Calculated properties

P substituting for S in free-standing monolayer 2H-MoS₂ by rev-vdW-DF2 (remark: a lower bound, as the guest's own compounds aren't counted; not checked against measurements) → formation energy when neutral (Mo-rich, with P from black P) 0.68 eV, formation energy when neutral (S-rich, with P from black P) 2.02 eV
Cl substituting for Se in free-standing monolayer 2H-WSe₂ by rev-vdW-DF2 (remark: a lower bound, as the guest's own compounds aren't counted; not checked against measurements) → formation energy when neutral (W-rich, with Cl from Cl2 gas) 0.36 eV, formation energy when neutral (Se-rich, with Cl from Cl2 gas) 1.10 eV
W substituting for Mo in free-standing monolayer 2H-MoSe₂ by DFT-HSE06 (remark: a lower bound, as the guest's own compounds aren't counted; not checked against measurements) → formation energy when neutral (Mo-rich, with W from bcc W) 0.35 eV, formation energy when neutral (Se-rich, with W from bcc W) -1.96 eV
complex of W-site vanadium and a neighboring hydrogen adatom in freestanding single-layer 2H-WS₂ by DFT-HSE06 (remark: the same atoms are lower as another defect; a hybrid suits the metal reservoir poorly; not checked against measurements) → formation energy when neutral (from bcc V, H2 gas and bcc W) 0.20 eV